DFT results

rev-vdW-DF2 predicts that the band of the antisymmetric Hf-N stretch of N bonded to two C and Hf (mixed with the rock of CH3 bonded to C; skeletal bend at N bonded to two C and Hf; one mode per cell) at the reacting site after the step Si-H* + Hf(NEtMe)4 → Si-Hf(NEtMe)3* + HNEtMe on Si(111) with 100% of its topmost atoms present as Si–H (one H each) (slab model with a cell area of 1.2 nm²) (remark: not checked against measurements; the product may have lower forms) has an infrared intensity per cell for polarization perpendicular to the surface of 0.0 km/mol. B3LYP-D4/C-PCM gives the third transition state in the aqueous oxidation of the Ge-Si bond of Ge(OSiH3)3-SiH3 (a cluster model of SiGe under its native oxide) by peracetic acid (3 further explicit waters, etchant at 1 mol/L, multistep oxidation; at this point: 2 Ge-O bonds form and O-O breaks) an interatomic distance r(Ge-Si) for the bond to the departing group of 4.801 Å, a magnitude of the imaginary wavenumber of 430 cm-1, a forming Ge–O bond distance of 2.372 Å and an angle between the incoming and leaving groups at the reaction center of 142 degrees.